Simulation summary

| formula | symmetry | functional | result |
|---|---|---|---|
| Bi₂InTi₈ | C2/m | r2SCAN | elastic stiffness C46 18.3 GPa |
| La2CuZn2 | C2/m | r2SCAN | elastic stiffness C11 71.9 GPa; elastic stiffness C12 41.0 GPa; elastic stiffness C13 35.4 GPa; elastic stiffness C22 95.4 GPa; elastic stiffness C23 34.8 GPa; elastic stiffness C33 83.2 GPa |
| InAu₄Y | Cmmm | r2SCAN | elastic stiffness C44 25.2 GPa; elastic stiffness C55 12.0 GPa; elastic stiffness C66 29.5 GPa |
| Zr₈CO₃ | C2/m | r2SCAN | elastic stiffness C44 114 GPa; elastic stiffness C55 77.0 GPa; elastic stiffness C66 71.8 GPa; elastic stiffness C15 2.1 GPa; elastic stiffness C25 36.0 GPa; elastic stiffness C35 -28.1 GPa |